When a Be atom occupying a Si lattice site (site 2 of 2) in SiSe2 (P21/c, monoclinic) (1 in 8) is calculated with r2SCAN+rVV10, the lattice constant a is 6.332 Å, the lattice constant b is 16.88 Å, the lattice constant c is 6.153 Å, the mean distance from the doped site to its 4 nearest neighbours is 2.334 Å and the change in volume per atom is -0.685 %.

We ran r²SCAN on an Au atom occupying a Zn lattice site (site 6 of 6) in HgZn3S3Se (P3m1, trigonal) (1 in 18) and found that its lattice constant a is 3.944 Å, its lattice constant c is 26.08 Å, its mean distance from the doped site to its 4 nearest neighbours is 2.492 Å and its change in volume per atom is 0.486 %.

When Ta4Mo5 (I4/mmm) is calculated with r²SCAN, the lattice constant a is 9.651 Å, the lattice constant c is 3.203 Å, the density is 13.40 g/cm³, the mean distance to the nearest neighbour is 2.746 Å and the shortest distance between two atoms is 2.743 Å.

When a Ti atom occupying a vanadium lattice site (site 3 of 3) in Ta4V3Rh (P4/mmm, tetragonal) (1 in 12) is calculated with r²SCAN, the lattice constant a is 4.448 Å, the lattice constant c is 6.344 Å, the mean distance from the doped site to its 8 nearest neighbours is 2.760 Å and the change in volume per atom is 0.636 %.

We ran r²SCAN on a Sn atom occupying a Ga lattice site in LaY2Ga6 (P-31m, trigonal) (1 in 18) and found that its lattice constant a is 7.349 Å, its lattice constant c is 4.269 Å, its mean distance from the doped site to its 3 nearest neighbours is 2.587 Å and its change in volume per atom is 1.390 %.

When In substituting for Tl (6-fold site) in Nb2Tl5S4Br9 (C2/m) (1 in 10) is calculated with r²SCAN, the lattice constant a is 12.54 Å, the lattice constant b is 16.10 Å, the lattice constant c is 7.270 Å, the mean distance from the doped site to its 6 nearest neighbours is 3.361 Å and the change in volume per atom is -0.195 %.

We ran r2SCAN+D3(BJ) on Bi substituting for Se (next to 3 Hf) in Hf3ZrS4Se4 (P2/m) (1 in 8) and found that its lattice constant a is 6.427 Å, its lattice constant b is 3.667 Å, its lattice constant c is 12.49 Å, its mean distance from the doped site to its 3 nearest neighbours is 3.012 Å and its change in volume per atom is 1.908 %.

When Sb substituting for Se (site 4 of 4) in Cd3SSe2 (P3m1) (25% Sb) is calculated with r²SCAN, the lattice constant a is 4.256 Å, the lattice constant c is 21.73 Å, the mean distance from the doped site to its 4 nearest neighbours is 2.825 Å and the change in volume per atom is 2.397 %.

We ran r²SCAN on CaLaAl2Si2 (P-3m1, trigonal) and found that its lattice constant a is 4.205 Å and its lattice constant c is 8.907 Å.

When LaPtGa3 (I4mm, tetragonal) is calculated with r²SCAN, the lattice constant a is 4.369 Å, the lattice constant c is 10.51 Å, the density is 8.992 g/cm³, the mean distance to the nearest neighbour is 2.636 Å and the shortest distance between two atoms is 2.464 Å.

We ran r²SCAN on Ni substituting for Cu (next to 6 Co and 6 Cu) in Co2AgCu2 (R3m) (1 in 14) and found that its lattice constant a is 2.590 Å, its lattice constant c is 32.50 Å, its mean distance from the doped site to its 12 nearest neighbours is 2.551 Å and its change in volume per atom is -0.312 %.

We ran r²SCAN on an As atom occupying a Ti lattice site in AlB2-type TiB2 (P6/mmm, hexagonal) (1 in 8) and found that its lattice constant a is 3.037 Å, its lattice constant c is 3.286 Å, its mean distance from the doped site to its 12 nearest neighbours is 2.439 Å and its change in volume per atom is 2.818 %.

When a Sc atom occupying a Cu lattice site (site 1 of 2) in kesterite Cu2ZnSnSe4 (I-4, tetragonal) (1 in 10) is calculated with r²SCAN, the lattice constant a is 5.748 Å, the lattice constant c is 11.52 Å, the mean distance from the doped site to its 4 nearest neighbours is 2.580 Å and the change in volume per atom is 2.954 %.

When a Cl atom occupying an I lattice site (2-fold site) in Cs2CaI4 (I4/mmm, tetragonal) (1 in 20) is calculated with r²SCAN, the lattice constant a is 6.167 Å, the lattice constant c is 19.01 Å, the mean distance from the doped site to its nearest neighbour is 2.627 Å and the change in volume per atom is -0.303 %.

We ran r²SCAN on InMn2GaO6 (R3, rhombohedral) and found that its lattice constant a is 5.124 Å and its lattice constant c is 14.03 Å.

When CaAs2 (P21/m) is calculated with r²SCAN, the lattice constant a is 4.428 Å, the lattice constant b is 3.771 Å, the lattice constant c is 8.422 Å, the density is 4.537 g/cm³, the mean distance to the nearest neighbour is 2.692 Å and the β of the conventional cell is 98.72 °.

We ran r²SCAN on Sr substituting for La (18-fold site) in La2CoPd3Ge4 (P4mm) (1 in 8) and found that its lattice constant a is 4.342 Å, its lattice constant c is 9.919 Å, its mean distance from the doped site to its 18 nearest neighbours is 3.317 Å and its change in volume per atom is 0.098 %.

We ran r²SCAN on a Ge atom occupying a Ga lattice site in La2Ag3GaAl4 (P-4m2, tetragonal) (1 in 4) and found that its lattice constant a is 4.416 Å, its lattice constant c is 10.82 Å, its mean distance from the doped site to its 4 nearest neighbours is 2.645 Å and its change in volume per atom is -0.067 %.

When a Sb atom occupying a Si lattice site in LiInSi2O6 (C2/c, monoclinic) (1 in 8) is calculated with PBEsol, the lattice constant a is 9.903 Å, the lattice constant b is 8.993 Å, the lattice constant c is 5.583 Å, the mean distance from the doped site to its 4 nearest neighbours is 1.973 Å and the change in volume per atom is 2.343 %.

We ran PBEsol on Ag10Cu3Au (Pm, monoclinic) (remark: doubtful: the k-mesh, or the interpolation on it, may be too coarse) and found that its lattice constant a is 4.885 Å and its lattice constant b is 2.820 Å.

When a Co atom occupying a Ni lattice site (site 1 of 3) in Mg2CeNi9 (R-3m, rhombohedral) (1 in 36) is calculated with PBEsol, the lattice constant a is 4.782 Å, the lattice constant c is 23.43 Å, the mean distance from the doped site to its 6 nearest neighbours is 2.351 Å and the change in volume per atom is -0.042 %.

When a Ge atom occupying an O lattice site in rutile SnO2 (12.5% Ge) is calculated with r²SCAN, the lattice constant a is 5.153 Å, the lattice constant c is 3.281 Å, the mean distance from the doped site to its 3 nearest neighbours is 2.511 Å and the change in volume per atom is 18.82 %.

When BaIrRhSi2 (I-4m2) is calculated with r²SCAN, the lattice constant a is 4.117 Å, the lattice constant c is 12.14 Å, the density is 7.883 g/cm³, the mean distance to the nearest neighbour is 2.585 Å and the shortest distance between two atoms is 2.367 Å.

We ran r²SCAN on B substituting for C (next to 3 V and 3 Zr) in Zr3VIn2C2 (P3m1) (1 in 8) and found that its lattice constant a is 3.301 Å, its lattice constant c is 14.64 Å, its mean distance from the doped site to its 6 nearest neighbours is 2.270 Å and its change in volume per atom is 0.876 %.